NH2/NH-terminated amorphous Si3N4 (4.3 NH2/nm², 4.3 NH/nm²), reaction N-H* + MoCl5 → N-MoCl4* + HCl at a full inhibitor layer of hexafluoroacetylacetone (enol) (bound by Hhfac + NH2* → C5HO2F6* + NH3; 1.7 per nm²), surface cell area 1.16 nm² by r²SCAN+rVV10 (remark: one patch of a glass that a learned potential made; the slab has a lower form) -> reacting Mo–N bond distance at the saddle point 2.00 Å, smaller reactive N-H separation at the transition state 1.31 Å, longer forming-or-breaking N-H distance at the TS 3.54 Å, reacting Mo–Cl bond distance at the saddle point 3.80 Å, reacting H–Cl bond distance at the saddle point 1.55 Å
amorphous In-Ga-Zn oxide (In:Ga:Zn = 2:1:1), H atom (of a hydroxyl; nearest O at 0.977 and 2.16 Å; its O has In at 2.20 Å (which has 5 O), Zn at 2.27 Å (4 O), In at 2.49 Å (6 O)) at interstitial H (charge +1; as a hydroxyl; nearest metals Zn at 2.6 Å, In at 2.6 Å, In at 2.6 Å, Zn at 3.0 Å and Ga at 3.0 Å) by LAK on r²SCAN geometries (remark: such values missed their lab check, which had only other elements; a learned potential made the glass) -> C_Q (e²qQ/h) of ²H 0.267 MHz, ηQ 0.08
second intermediate in the aqueous cleavage of the Si-Ge bond of SiH2(OH)-Ge(GeH3)3 (a cluster model of SiGe) by F⁻, 3 further explicit waters, etchant at 1 mol/L, associative path; at this point: with the bond broken and a new group on the center by ωB97M-V/SMD//B3LYP-D4 -> q_IAO(central Si) 1.44 e, leaving-germanium IAO charge -0.43 e, Wiberg bond index of the newly formed Si–F bond 0.60
gas-phase reaction SiHCl3 + H2O → SiHCl2(OH) + HCl by transition-state theory on CCSD(T)//PBE0-D3(BJ) (remark: not checked against measurements; the barrier from the reactants' complex may be much higher) -> log10 of the rate per molecule in s⁻¹ at a co-reactant partial pressure of 100 Pa and 200 °C -6.4, log10 of the rate per molecule in s⁻¹ at a co-reactant partial pressure of 100 Pa and 300 °C -4.8, log10 of the rate per molecule in s⁻¹ at a co-reactant partial pressure of 100 Pa and 400 °C -3.7
hexafluoroacetylacetone (enol) adsorbed on bare bixbyite Y2O3(111), molecular adsorbate, areal density 0.52 nm⁻² by ωB97M-V//r²SCAN+rVV10 (remark: not checked against measurements; at best metastable, as a reacted form is lower in r2SCAN+rVV10) -> adsorption energy, defined as E(adsorbate/surface) − E(surface) − E(free adsorbate) -3.51 eV
o-HfO2 (Pca2₁, polar), film constrained in plane to the (001) net of the polar phase, biaxially strained by -2%, in its own energetically favored orientation by GGA-PBEsol (remark: not checked against measurements) -> relative energy (polar Pca2_1 film = 0) -22.9 meV per formula unit
the reaction Rh(Cp)* → Rh(cyclo[CCHCHCHCH])* + H* on Rh(111) by rev-vdW-DF2 -> stretched C-H bond length in the TS geometry (bond breaking) 1.54 Å, modulus of the imaginary harmonic frequency of the transition structure on a rigid slab 788 1/cm, Bader charge on the adsorbate in the transition state (net) 0.14 e, zero-point vibrational energy correction to the forward reaction barrier -0.19 eV
α-cristobalite SiO2(101) with 4.9 single silanols per nm², reaction Mg-O-H* + HfCl4 → Mg-O-HfCl3* + HCl (next cycle's ligand exchange; following O-H* + MgCp2 → O-Mg(C5H5)* + CpH and then O-Mg(C5H5)* + H2O → O-Mg(OH)* + CpH; the grafted Mg is bonded to two O and one OH of the surface), 1.63 nm² cell by r²SCAN+rVV10 (remark: other bonds change too; the reference surface relaxed to a lower form) -> difference in zero-point energy between the transition state and the adsorbed state -0.10 eV, zero-point energy correction to the transition-state energy relative to the separated reactants -0.14 eV, zero-point energy correction to the adsorption energy before reaction -0.05 eV, zero-point vibrational contribution to the energy of reaction, from isolated reactants to isolated products -0.19 eV